[PET-MAD-S 1.6 (machine-learned potential)] yttrium indium nitride (Y2In5N7) (R-3m): bulk modulus = 171 GPa
[PET-OMAD-S (machine-learned potential)] InAl2AsSb2 (P3m1): volume = 28.7 Å³ per atom
[PBE+D3(BJ)] ordered In0.5Ga0.5Se (R3m), +1% isotropic strain within the (0001) plane (remark: without LO-TO splitting): top optical phonon = 258 cm⁻¹
[DFT-PBEsol] ordered W0.5Mo0.5 (C2/m), +1% [010] uniaxial strain: lattice constant a = 5.421 Å, lattice constant b = 17.94 Å, lattice constant c = 2.718 Å, density = 14.92 g/cm³, mean distance to the nearest neighbour = 2.710 Å, shortest distance from W to its first shell of neighbours = 2.711 Å
[LDA+U] lead tin titanium oxide (Pb3SnTi2O9) (Pmm2): calculated smallest direct gap = 2.028 eV
[DFT-PBEsol] Gd2O2Se (gadolinium oxyselenide) (P-3m1), +1.5% [0001] uniaxial strain (remark: without LO-TO splitting): top optical phonon = 422 cm⁻¹
[DFT-PBE] sulvanite copper tantalum telluride: volume = 27.2 Å³ per atom
[Stillinger-Weber (force field)] 8H-zinc sulfide (P63mc), +1.5% [0001] uniaxial strain: energy relative to the unstrained cell = 0.899 meV/atom, uniaxial stress, positive in tension = 0.950 GPa
[SevenNet-l3i5 (machine-learned potential)] Y2ScBN4 (I4/mmm): elastic constant C44 = 83.87 GPa
[HSE06@PBE] MgGa2O4 (magnesium gallate) (R3m): calculated band gap = 3.94 eV
[DFT-r2SCAN] beta-NaFeO2-type lithium gallium selenide: energy of formation = -1.07 eV per atom
[DFT (LDA)] sodium bismuth telluride (NaBiTe2) (P3m1): calculated smallest direct gap = 0.912 eV